| compound | symmetry | case | method | remark | isotropic HFCC of ¹⁰¹Ru [MHz] | dipolar hyperfine coupling T of ruthenium-101 (A∥ = a_iso + 2T) [MHz] |
|---|---|---|---|---|---|---|
| wurtzite GaN | P63mc | Ru on Ga's site, charge +2, spin 1/2, about Cs symmetry, nucleus: Ru with 4 N at 1.88 to 1.93 Å, part of the defect and with the most spin | PBEsol on HSE06 geometries | transition-metal guests' couplings missed their lab check; the orbital term is left out, and may be large | 33.4 | -24.1 |